Computed values

| Compound | Case | Method | Remark | Result |
|---|---|---|---|---|
| amorphous In-Ga oxide (In:Ga = 1:2) | Ga atom (with a share of the trapped electrons; neighbours O at 1.85, 1.92 and 2.00 Å; nearest metal Ga at 2.46 Å; 3.93 Å from the defect) at interstitial H (charge -1; as a hydroxyl; nearest metals In at 2.5 Å, In at 2.5 Å, Ga at 2.5 Å, Ga at 2.6 Å and In at 2.6 Å) | LAK on r2SCAN geometries | such values missed their lab check; a learned potential made the glass; metals trap two of the electrons, and in HSE06 such forms are almost never as stable as charge +1; the sign means little, as η is near 1 | C_Q(⁷¹Ga) -31.3 MHz; asymmetry parameter of the nuclear quadrupole interaction 0.86 |
| non-crystalline Ga-Zn oxide of metal composition Ga:Zn = 5:1 | Ga atom (bonded to 4 O; 3.43 Å from the defect) at an O vacancy holding two H (charge +2; as one H on metal and a hydroxyl; the missing O was bonded to 3 Ga; nearest metals Ga at 1.8 Å, Ga at 1.8 Å, Ga at 2.5 Å, Ga at 3.3 Å and Ga at 3.4 Å) | HSE06 on r2SCAN geometries | such values missed their lab check; a learned potential made the glass; the sign means little, as η is near 1 | C_Q(⁷¹Ga) 17.2 MHz |